First-principles data

[r²SCAN] WGeSi (P4/nmm, tetragonal), (101) facet: WF = 5.00 eV